Simulation summary

We ran r²SCAN on BaSn2O3 in C2/c and found that its bulk elastic modulus is 44 GPa.

We ran r²SCAN on Ra2Ge in Fm-3m and found that its bulk elastic modulus is 20 GPa.

We ran r²SCAN on ScHfSb in I4/mmm, #139 and found that its bulk elastic modulus is 94 GPa.

We ran r²SCAN on Hf<sub>2</sub>Sn in Pnma, #62 and found that its bulk elastic modulus is 121 GPa.